Simulation summary

crystal, symmetry, system, method, remark, result
Co3GeLi4, R32, -, PBE, -, total magnetic moment per atom 0.37 μB per atom
rock-salt HfN, Fm-3m, -, revTPSS, without LO-TO splitting, highest phonon wavenumber at q = 0 (without LO–TO splitting) 514 cm-1
CCrN2W2, Amm2, -, PBEsol, -, ΔHf -0.35 eV per atom
HfMoN2, P-6m2, -, PET-OMat-S (machine-learned potential), -, ΔHf -0.89 eV per atom
silver bifluoride (AgHF2), R-3m, -, r²SCANh, -, theoretical Eg (direct) 2.922 eV
sodium bismuth titanate (NaBiTi2O6), P4/mmm, -, PBE, -, effective mass of electrons 0.70 m₀
FeMnNiPt, Pmmm, +2.25% [100]/[010] shear strain, LDA, -, mean density of states in a window of roughly ±0.4 eV centred on EF 1.125 states/eV per atom; highest spin moment of any atom 2.680 μ_B; E_strained − E_unstrained 3.151 meV per atom; shearing stress 3.837 GPa
O3SnTi, Amm2, -, MACE-MPA-0 (machine-learned potential), -, ΔHf -2.43 eV per atom
Hg2Zn6S7Se, P3m1, +1% biaxial strain in the (11-20) plane, SevenNet-0 (machine-learned potential), -, volume 22.5 Å^3/atom
C9Si3Sn4, P3m1, P = 6 GPa, rVV10, -, theoretical band-gap energy 0.00 eV
ordered Mg0.5Zn0.5O, Cm, Cm atomic arrangement with 50% mixed pairs, PBE+D3(BJ), doubtful: it includes the strain energy of another functional's geometry, ΔHf -2.07 eV per atom
Ga5As3Sb2, R3m, +2.4% biaxial strain in the (11-20) plane, PBEsol, -, volume 25.9 Å^3/atom